Calculated properties

r2SCAN ΔSCF gives a Ga atom (with a share of the trapped electrons; neighbours O at 1.85, 1.88 and 1.90 Å; nearest metal In at 2.62 Å; 2.1 Å from the defect) at an O vacancy holding one H (charge -1; as H on metal; the missing O was bonded to 1 In and 2 Ga; nearest metals In at 1.5 Å, Ga at 2.1 Å, Ga at 2.1 Å, In at 3.2 Å and Ga at 3.4 Å) in amorphous indium gallium oxide with an atomic In:Ga ratio of 2:1 (remark: not checked against measurements; a learned potential made the glass; the structure isn't a minimum in HSE06; it may ionize in a larger cell; metals trap two of the electrons, and in HSE06 such forms are almost never as stable as charge +1; without the cell's charged background, about 0.2 eV higher per unit of positive charge) a Ga 2p chemical shift in binding energy, referenced to the average of all Ga sites in the defect-free film of -0.64 eV.

r2SCAN ΔSCF gives a Ga atom (neighbours O at 1.84, 1.89, 1.91 and 2.24 Å; H at 1.66 Å; nearest metal Ga at 2.98 Å; 1.66 Å from the defect) at an O vacancy holding one H (charge +1; as H on metal; the missing O was bonded to 2 In and 1 Ga; nearest metals Ga at 1.7 Å, In at 2.2 Å, In at 2.3 Å, In at 3.6 Å and In at 3.7 Å) in amorphous indium gallium oxide with an atomic In:Ga ratio of 1:1 (remark: not checked against measurements; a learned potential made the glass; without the cell's charged background, about 0.2 eV higher per unit of positive charge) a Ga 2p chemical shift in binding energy, referenced to the average of all Ga sites in the defect-free film of 0.04 eV.

r2SCAN ΔSCF predicts that a metal with a share of the trapped electrons at interstitial H (charge -1; with two electrons trapped on metals) in amorphous Ga2O3 (remark: not checked against measurements; a learned potential made the glass; without the cell's charged background, about 0.2 eV higher per unit of positive charge; some sites may ionize in a larger cell; most sites include a lasting rearrangement of the glass) has an average Ga 2p binding energy shift for 60 sites occupied by Ga, with respect to the Ga average in the defect-free film of -0.58 eV, a Ga 2p XPS binding-energy shift from the element's average in the defect-free film (lowest of 60 sites occupied by Ga) of -1.69 eV, a Ga 2p core-level shift (CLS) from the mean Ga 2p BE of the defect-free film, maximum across the 60 sites that are Ga of 0.24 eV, a Ga 2p BE shift vs. the defect-free film's Ga mean (average of the 45 sites with 3 O as bonded neighbors) of -0.58 eV and a Ga 2p BE shift vs. the defect-free film's Ga mean (average of the 14 sites with 4 O as bonded neighbors) of -0.61 eV.

r2SCAN ΔSCF predicts that a Ga atom (neighbours O at 1.81, 1.86, 1.87 and 1.90 Å; nearest metal Ga at 3.09 Å) in amorphous In-Ga-Zn-O (In:Ga:Zn = 1:3:2) (defect-free, quenched sample 6) (remark: not checked against measurements; a learned potential made the glass) has a Ga 2p chemical shift in binding energy, referenced to the average of all Ga sites in the defect-free film of -0.05 eV.

HSE06 ΔSCF on r2SCAN geometries gives a Ga atom (neighbours O at 1.83, 1.83, 1.87 and 1.90 Å; nearest metal Ga at 2.89 Å; 3.46 Å from the defect) at interstitial H (charge +1; as a hydroxyl; nearest metals Ga at 2.3 Å, Ga at 2.4 Å, Ga at 2.6 Å, Zn at 2.6 Å and Ga at 3.1 Å) in amorphous gallium zinc oxide with an atomic Ga:Zn ratio of 5:1 (remark: not checked against measurements; a learned potential made the glass; without the cell's charged background, about 0.2 eV higher per unit of positive charge) a Ga 2p chemical shift in binding energy, referenced to the average of all Ga sites in the defect-free film of 0.68 eV.

HSE06 ΔSCF on r2SCAN geometries gives a Ga atom (neighbours O at 1.78, 1.83, 1.85 and 1.95 Å; nearest metal Ga at 3.00 Å; 3.45 Å from the defect) at interstitial H (charge +1; as a hydroxyl; nearest metals In at 2.6 Å, In at 2.6 Å, In at 2.6 Å, Zn at 2.7 Å and Zn at 3.0 Å) in a-InGaZnO4 obtained at a quenching rate of 3 K ps⁻¹ (remark: not checked against measurements; a learned potential made the glass; without the cell's charged background, about 0.2 eV higher per unit of positive charge) a Ga 2p chemical shift in binding energy, referenced to the average of all Ga sites in the defect-free film of 0.17 eV.

r2SCAN ΔSCF gives the metal atom (of those within 4 Å) whose 1s level changes most at interstitial H (charge +1) in amorphous In-Ga-Zn oxide (In:Ga:Zn = 1:1:4) (remark: not checked against measurements; a learned potential made the glass; without the cell's charged background, about 0.2 eV higher per unit of positive charge; some sites include a lasting rearrangement of the glass) an average Ga 2p binding energy shift for 4 sites occupied by Ga, with respect to the Ga average in the defect-free film of 0.35 eV, a Ga 2p XPS binding-energy shift from the element's average in the defect-free film (lowest of 4 sites occupied by Ga) of 0.11 eV, a Ga 2p core-level shift (CLS) from the mean Ga 2p BE of the defect-free film, maximum across the 4 sites that are Ga of 0.59 eV, an average Zn 2p binding energy shift for 14 sites occupied by Zn, with respect to the Zn average in the defect-free film of 0.18 eV, a Zn 2p XPS binding-energy shift from the element's average in the defect-free film (lowest of 14 sites occupied by Zn) of -0.53 eV and a Zn 2p core-level shift (CLS) from the mean Zn 2p BE of the defect-free film, maximum across the 14 sites that are Zn of 0.84 eV.

LAK ΔSCF on r2SCAN geometries predicts that a Ga atom (with a share of the trapped electrons; neighbours O at 1.88, 1.92 and 2.06 Å; nearest metal Zn at 2.41 Å; 2.23 Å from the defect) at an O vacancy (charge 0; the missing O was bonded to 2 Ga and 2 Zn; nearest metals Zn at 2.1 Å, Ga at 2.2 Å, Ga at 2.2 Å, Zn at 2.3 Å and Ga at 3.5 Å) in amorphous gallium zinc oxide with an atomic Ga:Zn ratio of 2:1 (remark: not checked against measurements; a learned potential made the glass) has a Ga 2p chemical shift in binding energy, referenced to the average of all Ga sites in the defect-free film of -0.81 eV.